DFT results

| Formula | Case | Method | Remark | Surface density of contacts between the film's Al and the electrode's Ru [per nm²] | Shortest distance from a film aluminum atom to an electrode ruthenium atom [Å] | Average contact length d_avg from aluminum in the film to ruthenium in the electrode [Å] | Surface density of atomic contacts between the film's aluminum and the electrode's aluminum [per nm²] | Closest-contact distance d_min from film-side Al to electrode-side Al [Å] | Average Al(film)–Al(electrode) contact distance [Å] |
|---|---|---|---|---|---|---|---|---|---|
| wurtzite AlN(0001) capacitor with shorted RuAl(110) electrodes | 8 cation planes thick, CsCl-type RuAl strained to fit the film, abrupt single-domain model, at the interface that the polarization points toward | r2SCAN+rVV10 | not checked against measurements; the electrode is strained by up to 6.2%; an electrode reconstructed | 14.4 | 2.52 | 2.79 | 6.0 | 2.73 | 2.78 |